First-principles data

crystal  method  result
gallium interstitial at site 1 (1 Ti, 3 Ge and 4 Si neighbours) in an amorphous Ti₀.₅₀(Si,Ge)0.50 contact layer on Si₀.₅Ge₀.₅ (sample 14)  PET-MAD (a learned potential, unrelaxed)  impurity segregation energy from the bulk 3.51 eV
atomic oxygen on a -1.5% strained Tc(0001) surface  r2SCAN (four layers)  energy of adsorption of oxygen at 1/4 ML surface coverage -3.66 eV; differential O chemisorption energy (1/4 → 1/2 ML) -3.43 eV; differential E_ad of O (θ from 1/2 to 1 ML) -2.87 eV; work function shift at 1/4 ML coverage 0.34 eV; ω_⊥ of adsorbed O at θ = 1/4 ML 538 cm⁻¹